NaSrCaSi4O10F(120) surface [No. 2]; r²SCAN; surface energy: 1.03 J/m2
CdZn4TeSe4(010) surface [No. 44]; r²SCAN; surface energy: 0.35 J/m2
TaRu2Pt(221) surface [No. 123]; r²SCAN; surface energy: 2.90 J/m2
oxyapatite Sr10O(PO4)6(10-10) surface; r²SCAN; surface energy: 0.89 J/m2
HoRh4Si2(010) surface [No. 62]; r²SCAN; surface energy: 1.86 J/m2
NaTl-type LiZn(111) surface; PBEsol; surface energy: 0.81 J/m2
MgB12(110) surface [No. 225]; r²SCAN; surface energy: 2.22 J/m2
Zr2O(023) surface [No. 60]; r²SCAN; surface energy: 1.95 J/m2
Cd2Ge2As3P(310) surface [No. 5]; r²SCAN; surface energy: 0.66 J/m2
Co4Ga3Ge(21-31) surface [No. 146]; r²SCAN; surface energy: 1.55 J/m2
Sm3Au3Bi4(332) surface [No. 220]; r2SCAN+rVV10; surface energy: 1.06 J/m2
Ag2MgSnS4(001) surface [No. 121]; r²SCAN (remark: may be polar); surface energy: 1.11 J/m2